Computed values

crystal	space group	case	functional	remark	result	measured
Cd2Cl3Br	P-6m2	-	r2SCAN	doubtful	directional harmonic mean hole mass ⟨1/m$_h$*⟩⁻¹ 3.360 m_0	-
rhombohedral Ru$_2$CoNi$_2$Si$_{10}$	R3m	at 12 GPa	MACE-MPA-0 (machine-learned potential)	-	average volume per atom 13.2 Å³ per atom	-
S1 Se1 Sn3 Te1	Imm2, orthorhombic	-	PET-OMat-S (machine-learned potential)	without LO-TO splitting	highest optical phonon frequency at Γ 163 cm^-1	-
ZrHfN2	P4/mmm	on the lattice of ZrTiN2	PBEsol	-	DOS within ~0.2 eV of E$_F$ 0.273 states/eV per atom; average electron speed at the Fermi level 11.19 10⁵ m/s; G$_{Hill}$ 204.0 GPa; Young's modulus E in the Hill approximation 520.3 GPa; stiffness matrix element C11 647.8 GPa; stiffness matrix element C12 363.4 GPa	-
tetragonal CoAl$_3$	P4/mmm	-	LDA	-	average volume per atom 13.5 Å³ per atom	-
ordered W$_{0.5}$Mo$_{0.5}$Se$_2$	-	isolated sheet	PBEsol	doubtful	effective mass of electrons 0.50 m_0	-
trigonal MgCdSTe	P3m1	+3% biaxial strain in the (0001) plane	PET-OMAD-S (machine-learned potential)	-	average volume per atom 29.4 Å³ per atom	-
diaspore-type HGaO$_2$	-	+1.5% uniaxial strain along [010], other dimensions held	HSE06@PBE	-	calculated minimum direct band gap 5.173 eV	HGaO2 (α, Pnma): optical gap 5.27 eV (direct allowed transition, sol-gel dip-coated film on quartz, UV-VIS absorption)
MoW2S9	Cmmm	at 1 GPa	PBEsol	-	longest W bond length in the first coordination shell 2.327 Å; change in cell volume -1.304 %	-
monoclinic Ti$_2$PdNiSi$_4$	Pm	-	r2SCAN	-	calculated E$_{gap}$ 0.00 eV	-
orthorhombic Si$_2$GeO$_6$	C222	-	GLLB-SC	-	calculated E$_{gap}$ 8.17 eV	-
tetragonal sodium zinc antimonide	P4/nmm	-	rSCAN	-	calculated E$_{gap}$ 0.00 eV	-